DFT results

Compound & Symmetry & Case & experimental value & Method & Remark & Result \\
\hline
trigonal NbTaTiC3 & P3m1 & (11-20) slab, film 4.6 angstroms in thickness & - & DFT (r2SCAN) & - & surface energy 3.71 J/m² \\
Ni3N & P6322 & neutral N vacancy, 24-atom cell, Ni-rich & - & DFT (LDA) & doubtful: it includes the strain energy of another functional's geometry & formation energy 0.96 eV \\
HfZr3O8 & C2/m & - & - & DFT-PBE & - & volume 13.0 Å³ per atom \\
orthorhombic Nb2Pb4AlScO12 & Amm2 & - & - & MACE-MPA-0 (machine-learned potential) & - & formation energy -2.33 eV per atom \\
rhombohedral SnSiGe2 & R3m & (11-20) slab, 6.3 Å film with H-terminated surfaces & - & DFT-PBE & - & surface energy relative to the bulk and H2 molecules 0.246 J/m² \\
AuIn2Sb2 & P-1 & neutral Au-on-In antisite, 30-atom cell, from the pure elements & - & rSCAN & doubtful: it includes the strain energy of another functional's geometry & formation energy 0.10 eV \\
montroydite (HgO) & Pnma & Al substituting for Hg, 1 in 16 & - & r2SCAN+D3(BJ) & - & lattice constant a 6.723 Å; lattice constant b 5.324 Å; lattice constant c 3.529 Å; mean distance from the doped site to its 2 nearest neighbours 1.784 Å; change in volume per atom -2.871 % \\
orthorhombic Zr2Hf3N5 & Immm & - & - & DFT (r2SCAN) & - & density of states within about 0.2 eV of the Fermi level 0.292 states/eV per atom \\
MgGeO3 ilmenite & - & - & a = 4.936, c = 13.76 Å (ilmenite), density = 4.97 g/cm³ (ilmenite) & DFT-PBE & - & lattice constant a 5.011 Å; lattice constant c 13.93 Å; density 4.769 g/cm³; mean distance to the nearest neighbour 1.921 Å; shortest distance between two atoms 1.891 Å \\
BaCd2CSe & P3m1 & neutral Se-on-Cd antisite (7-fold site), under -1% of biaxial strain in the (0001) plane (on the ordered crystal's own axes), 30-atom cell & - & DFT-PBE & - & calculated gap between filled and empty levels 0.034 eV \\
TiSi & Cmmm & - & TiSi (orthorhombic, Pnma): formation enthalpy = -39.2 kcal/mol & SevenNet-l3i5 (machine-learned potential) & - & formation energy -0.56 eV per atom \\
wurtzite AlAs & - & (10-10) slab, film 10.4 angstroms in thickness & - & LAK & doubtful: it includes the strain energy of another functional's geometry & surface energy 0.79 J/m² \\
rhombohedral Co3IrSi4 & R3 & neutral Co antisite on the Ir site, supercell of 32 atoms & - & DFT-PBE & - & calculated gap between filled and empty levels 0.000 eV \\
MnP-type RhGe & - & (001) slab, film 13.0 angstroms in thickness & - & DFT-PBE & - & surface energy 1.45 J/m² \\
InP & - & (110) film, about 12 Å thick, with As for the outermost P & - & HSE06@PBE & - & calculated smallest direct gap 1.677 eV \\
CaGe & Cmcm & - & - & DFT (r2SCAN) & - & volume 24.6 Å³ per atom \\